r2SCAN predicts that URuSn [P-62m] has an electrons per atom (filled shells, U 6d) of 2.8, a band centre from the Fermi level (filled shells, U 6d) of -2.62 eV, an electrons per atom (filled shells, U 5f) of 2.9, a band centre from the Fermi level (filled shells, U 5f) of -0.88 eV, an electrons per atom (filled shells, Ru 4d) of 7.3 and a band centre from the Fermi level (filled shells, Ru 4d) of -2.24 eV.

r²SCAN+rVV10 predicts that Y6TeSe5 [C2/m] has a wavelength (dip in reflectance) of 400 nm and a reflectance (dip in reflectance) of 8 %.